Calculated properties

Calculations on TaMoVCrC2 (#6) (superlattice with 1/1 periodicity) with r2SCAN yield a mean distance from Cr to its 3 nearest neighbours of 2.001 Å and a mean distance from V to its 3 nearest neighbours of 2.050 Å.